Computed values

DD-RSH-CAM run on celestite (SrSO4), point defect Li_Sr (remark: further charges may be stable) finished: ε(-/0) − Ev = 2.26 eV, Ec − ε(-/0) = 8.42 eV
r2SCAN run on Cr1.5Co0.5B [I4/mcm], random solid solution finished: formation enthalpy = -0.18 eV atom⁻¹
r2SCAN run on Ag3FeF8 [P1], (010) surface, ending in F over F and 2 Ag finished: work function φ = 6.88 eV
HSE06 run on AuPO4 [C2/c], (11-1) surface, ending in O (out of PO2) over PO (out of PO2) and O, from the bulk band edges finished: EA = 5.46 eV
r2SCAN run on ternary skutterudite Rh2Ge3Se3 [R-3], (11-20) surface, outermost layer Se, subsurface Ge finished: work function φ = 4.83 eV
r2SCAN+rVV10 with HSE06 band edges run on Nb2PS10 [P21212], point defect V_S, Wyckoff 4c, x = 0.17, y = 0.11, z = 0.6, in the chemical potential limit that most favors the defect (remark: From another starting structure this defect rearranged the whole cell, so a lower form exists, its energies are upper limits, and its levels may be wrong) finished: ΔHf (EF = E_VBM + Eg/2) = 0.81 eV
r2SCAN+rVV10 with HSE06 band edges run on HgCdTe2 [P-4m2], point defect Li_Cd, Δμ at the growth limit of lowest defect ΔHf finished: defect formation energy at the valence band maximum (q = +1) = 0.98 eV, defect formation energy at the valence band maximum (q = 0) = 0.64 eV, defect formation energy at the valence band maximum (q = -1) = 0.66 eV
r2SCAN run on BiGaTeO6 [P312], neutral Ga vacancy, Ga-rich finished: E_form = 8.92 eV
r2SCAN run on baddeleyite (ZrO2), Mg_Zr–N_O pair (remark: Mg_Zr–N_O(+5) has rearranged away from the named sites; Mg_Zr–N_O(+5) may not be converged) finished: metastable ε(4+/5+) − Ev = 1.05 eV
r2SCAN+rVV10 run on Sr5Ge2P6 [Pbam], (010) surface, outermost layer Sr, subsurface P finished: γ_surf = 0.88 J m-2
r2SCAN with HSE06 band edges run on CdZnS2 [Pmc21], point defect V_S, Wyckoff position 2a at (0, 0.18, 0.39), chemical potentials most favourable to the defect (remark: further charges may be stable) finished: ΔHf (EF = E_VBM + Eg/2) = 1.52 eV
r2SCAN+rVV10 run on Cs2CeCl6 [P-3m1], (0001) surface, outermost layer Cs, subsurface 3 Cl finished: calculated electronic band gap of the surface = 1.86 eV
HSE06 run on BAs, diffusion of interstitial nickel, zinc-blende, q=0 (remark: this method missed its lab check) finished: migration barrier in all three dimensions = 1.09 eV
HSE06 run on Sn0.75Mg2.25N2 [Ia-3], random solid solution (remark: The cell didn't keep the structure that is given, since its atoms moved up to 1.9 Å from their sites and it was strained by 6%, so its values are those of a distorted form) finished: calculated E_gap = 1.22 eV
r2SCAN+U run on SrCaCoF7 [Pnma], (100) surface, outermost layer F, subsurface CaF4 finished: height of occupied surface states above the valence-band maximum (VBM) = 0.52 eV, lowest empty surface level below the bottom of the conduction band = 0.11 eV, isotropic part of the surface stress tensor (positive for tension) = 0.4 N/m
r2SCAN run on AlTa7N8 [Fm-3m], (110) surface, outermost layer half a plane of Ta, subsurface 2 N finished: isotropic part of the surface stress tensor (positive for tension) = 2.8 N/m
r2SCAN+rVV10 run on CrPS4 [C2/m] finished: single-layer total magnetization = 3 μB per formula unit, out-of-plane distance between a layer's outermost nuclei = 3.70 Å, stacking period per layer in the parent crystal = 6.15 Å, shortest interlayer contact distance d_min = 3.60 Å
HSE06 run on LaIrO3 [Pnma], (010) surface, outermost layer half a plane of Ir, subsurface O, from the bulk band edges finished: EA = 3.53 eV
r2SCAN with HSE06 band edges run on La2ZnPdO6 [P21/c], La on Pd's site finished: N_unpaired (q = +1) = 0.00, N_unpaired (q = 0) = 1, N_unpaired (q = -1) = 0.00
r2SCAN with HSE06 band edges run on Ca(OH)Cl [P63mc], point defect V_H (remark: further charges may be stable) finished: N_unpaired (q = 0) = 1, N_unpaired (q = -1) = 0.00
r2SCAN run on MgNi2O4 [I41/a], (110) surface, outermost layer Mg, subsurface O and, on the other side, outermost layer O, subsurface Ni2O2 finished: γ_avg = 1.18 J m-2, average isotropic surface stress (positive = tensile) = 1.6 N/m
r2SCAN run on Sc3InO [Pm-3m], (111) surface, outermost layer half a plane of O, subsurface Sc3In finished: out-of-plane displacement of outer oxygen atoms (positive away from the slab centre) = -0.39 Å
HSE06 run on olivine-type Ca2SiSe4, point defect H_i finished: ε(-/+) − Ev = 1.95 eV, Ec − ε(-/+) = 1.51 eV
r2SCAN run on ZrNi4Sn [F-43m], neutral point defect V_Zr, Zr-rich finished: ΔEf without atomic relaxation = 3.62 eV, variation of the total magnetic moment = -4.4 Bohr magnetons